r2SCAN+rVV10 gives the reaction GeH3SiH3(g) → GeH3* + SiH3* (dissociative adsorption; the two halves go to opposite ends of two neighbouring dimers) at whichever two nearby dimer atoms give the lowest path (bare Si and bare Si) on clean Si(001)-(2×1) surface (2.36 nm² surface cell) (remark: other bonds change too) a d(Ge–Si) at the TS (bond formed) of 4.56 Å, a transition-state interatomic distance of the Si–Si bond made in the reaction of 2.54 Å, a transition-state interatomic distance of the Ge–Si bond broken in the reaction of 2.51 Å and a lower bound on the imaginary frequency of the transition state of 222 cm⁻¹.